Computed values

amorphous InGaZnO₄ quenched at 270 K/ps, Ga atom (bonded to 4 O; 3.87 Å from the defect) at an O vacancy holding one H (charge -1; as H on metal; the missing O was bonded to 1 In, 1 Ga and 2 Zn; nearest metals Ga at 1.9 Å, In at 2.2 Å, Zn at 2.2 Å, Zn at 2.7 Å and Zn at 3.6 Å) / r2SCAN (remark: such values missed their lab check; a learned potential made the glass; it may ionize in a larger cell; metals trap two of the electrons, and in HSE06 such forms are almost never as stable as charge +1) / quadrupole coupling C_Q of ⁷¹Ga 19.8 MHz / field-gradient asymmetry η 0.34